Calculated properties

r²SCAN+rVV10//rev-vdW-DF2 predicts that CH2* + O* → CH* + OH* on Pt(111) (remark: the same calculation in rev-vdW-DF2 missed its lab check) has a transition-state energy relative to the separately adsorbed reactants of 1.48 eV. optB88-vdW//rev-vdW-DF2 gives the reaction SiH4* + I* → SiH3* + HI* on Si-terminated ZrSi2(021) (axes c < a < b) (remark: the same calculation in rev-vdW-DF2 missed its lab check) a transition-state energy relative to the separately adsorbed reactants of 1.66 eV. rev-vdW-DF2 predicts that the step in which surface-bound Al(N(CH3)2)3 and ScCl3 react to leave Al(N(CH3)2)3Cl and ScCl2 bound to the (111) face of Al3Sc terminated by aluminum and scandium (remark: this method missed its lab check) has a transition-state energy relative to the separately adsorbed reactants of 1.25 eV. RPBE//rev-vdW-DF2 predicts that (CH3)3CNH2* + O* → CH3C(CH2)(CH3)NH2* + OH* on Mo(110) has a transition-state energy relative to the separately adsorbed reactants of 1.75 eV. r²SCAN+rVV10//rev-vdW-DF2 predicts that the Co(0001) surface reaction iPr-MeAMD(ad) + H2O(ad) → H(iPr-MeAMD)(ad) + OH(ad) (HiPr-amd: N,N'-diisopropylacetamidine, iPr-amd: N,N'-diisopropylacetamidinate) (remark: the same calculation in rev-vdW-DF2 missed its lab check) has a transition-state energy relative to the separately adsorbed reactants of 0.31 eV. RPBE//rev-vdW-DF2 predicts that the conversion of IrCl(CO)3* + Al* to Ir(CO)3* + AlCl* over IrAl(110) with a mixed Al–Ir termination (remark: only an estimate, as no saddle converged; the top lies below the separated reactants or products) has a transition-state energy relative to the separately adsorbed reactants of -0.09 eV. optB88-vdW//rev-vdW-DF2 gives the reaction AlH3Cl* + TaCl4* → TaHCl4* + AlH2Cl* on Al-terminated Al3Ta(110) (remark: the same calculation in rev-vdW-DF2 missed its lab check; the program warned about an electronic state; a lower path, on which other bonds change too, may exist) a transition-state energy relative to the separately adsorbed reactants of 0.91 eV. r²SCAN+rVV10//rev-vdW-DF2 predicts that cyclo[C(CHCH)CHCHCHCH](ads) + O(ads) → cyclo[C(CHC)CHCHCHCH](ads) + OH(ads) on Ir(111) (remark: the same calculation in rev-vdW-DF2 missed its lab check) has a transition-state energy relative to the separately adsorbed reactants of 1.48 eV.